First-principles data

Compound  Case  Theory  Remark  Core-level O 1s binding energy (from the vacuum level of the adsorbate-free surface, calibrated to one measured line) [eV]  Core-level O 1s binding-energy shift (relative to the substrate's own line) [eV]
OH-terminated α-cristobalite SiO₂(101) bearing 4.9 single Si–OH groups per square nanometer  surface O atom (bonded to Si, and to Hf of the adsorbate; 0.4 Å below the adsorbate-free surface's top heavy atom) beside the adsorbed product of the step O-Hf(C5H5)(NMe2)2* + NH3 → O-Hf(C5H5)(NH2)(NMe2)* + HNMe2 (earlier: HfCp(NMe2)3 binds at O-H and loses NMe2 as HNMe2), adsorbed at a surface density of 0.61 × 10¹⁴ per cm²  PBEsol ΔSCF on r2SCAN+rVV10 geometries  its lab check passed, but had no case like this; the product may have lower forms  536.79  -1.15